First-principles data

r²SCAN run on filled skutterudite CeFe4P12 (space group Im-3) finished: modulus of elasticity in shear = 145 GPa, Young's modulus = 339 GPa
r²SCAN run on Al2CrO6 (space group R3m) finished: modulus of elasticity in shear = 60.5 GPa, Young's modulus = 155 GPa
r²SCAN+rVV10 run on CsBrF2 (space group C2/m) finished: modulus of elasticity in shear = 10.6 GPa, Young's modulus = 27.5 GPa
r²SCAN run on orthorhombic In₂RhNa (space group Cmcm) finished: modulus of elasticity in shear = 22 GPa, Young's modulus = 59 GPa
r²SCAN+rVV10 run on tetragonal SiS₂ (space group I4̄2d) finished: modulus of elasticity in shear = 22.9 GPa, Young's modulus = 55.8 GPa
r²SCAN+rVV10 run on NaGaSe2 (space group Fdd2) finished: modulus of elasticity in shear = 15 GPa, Young's modulus = 38.3 GPa
r²SCAN run on tetragonal Zn₁₂Ca (space group I4/mmm) finished: modulus of elasticity in shear = 44.3 GPa, Young's modulus = 112 GPa
r²SCAN run on tetragonal TiHf₂LiN₄ (space group I4̄m2) finished: modulus of elasticity in shear = 177.2 GPa, Young's modulus = 426 GPa
r²SCAN run on hexagonal CuYbAs (space group P6₃/mmc) finished: modulus of elasticity in shear = 46 GPa, Young's modulus = 116 GPa
r²SCAN run on monoclinic VNaO₃ (space group Cc) finished: modulus of elasticity in shear = 27.9 GPa, Young's modulus = 73.2 GPa
r²SCAN+rVV10 run on rhombohedral AuLuS₂ (space group R3̄m) finished: modulus of elasticity in shear = 12 GPa, Young's modulus = 34 GPa
r²SCAN run on orthorhombic Ni₂Co₇Gd₃B₆ (space group Cmmm) finished: modulus of elasticity in shear = 129.2 GPa, Young's modulus = 320 GPa
r²SCAN run on double perovskite NbScBa₂O₆ (space group Fm3̄m) finished: modulus of elasticity in shear = 101 GPa, Young's modulus = 250 GPa
r²SCAN run on MoZnB (space group Cmcm) finished: modulus of elasticity in shear = 93.5 GPa, Young's modulus = 241 GPa
r²SCAN+rVV10 run on ZnV2O6 (space group C2) finished: modulus of elasticity in shear = 9.6 GPa, Young's modulus = 23.6 GPa
r²SCAN run on cubic AgYb (space group Pm3̄m) finished: modulus of elasticity in shear = 23 GPa, Young's modulus = 60 GPa
r²SCAN+rVV10 run on PdZrSe2S2 (space group R-3m), no spin finished: modulus of elasticity in shear = 18.1 GPa, Young's modulus = 46.4 GPa
r²SCAN run on Mn8Al3B6 (space group Cmmm), no spin finished: modulus of elasticity in shear = 143 GPa, Young's modulus = 361 GPa
r²SCAN run on tetragonal ZrHfMg (space group P4/nmm) finished: modulus of elasticity in shear = 38.2 GPa, Young's modulus = 97.4 GPa
r²SCAN run on tetragonal Nb₂Sn₃ZnBa₆O₁₈ (space group I4/mmm) finished: modulus of elasticity in shear = 89 GPa, Young's modulus = 222 GPa
r²SCAN run on K2NbO3(OH) (space group Pc) finished: modulus of elasticity in shear = 27.2 GPa, Young's modulus = 70 GPa
r²SCAN run on Sc2Al3C3N (space group P63/mmc) finished: modulus of elasticity in shear = 150.8 GPa, Young's modulus = 355 GPa
PBEsol run on cubic GaCuPdRh (space group F4̄3m) finished: modulus of elasticity in shear = 77 GPa, Young's modulus = 205 GPa
r²SCAN run on SrZnO2 (space group P3121) finished: modulus of elasticity in shear = 33 GPa, Young's modulus = 89 GPa